DFT results

r2SCAN run on PrCo12B6 (R-3m) finished: shear modulus G = 122 GPa, Young's modulus E = 306 GPa
r2SCAN run on τ-AlMn (P4/mmm, no. 123) finished: shear modulus G = 83 GPa, Young's modulus E = 193 GPa
r2SCAN+rVV10 run on AlLa3Si2 (Cmcm, no. 63) finished: shear modulus G = 39 GPa, Young's modulus E = 97 GPa
r2SCAN run on InZr4C3 (P63/mmc, no. 194) finished: shear modulus G = 115 GPa, Young's modulus E = 279 GPa
r2SCAN run on V4InAlC2 (P-6m2) finished: shear modulus G = 126 GPa, Young's modulus E = 304 GPa
r2SCAN run on La4Mg3Rh2 (P2/m) finished: shear modulus G = 20 GPa, Young's modulus E = 52 GPa
r2SCAN run on SnFeAg2Se4 (I-42m, no. 121) finished: shear modulus G = 15 GPa, Young's modulus E = 41 GPa
r2SCAN run on CdZn3Au2Ga2S8 (P1) finished: shear modulus G = 23 GPa, Young's modulus E = 62 GPa